DFT results

Q: What does r2SCAN give for CuIrZr (space group Cmcm, orthorhombic) (under an applied pressure of 20 GPa)?
A: The volume is 15 Å³ per atom.